DFT results

BEEF-vdW on rescaled rev-vdW-DF2 geometries predicts that one I atom replacing one Sc atom 2.6 Å under the Sc-terminated (010) face of ScSi (lattice constants c < a < b) (remark: the same calculation in rev-vdW-DF2 missed its lab check on pure metals; reference state: run without spin, though it may be magnetic; reference state: metastable, as a structure with a displaced host atom lies lower) has a segregation energy (from the like site 4.8 Å deep, negative if this site is favored) of -0.04 eV.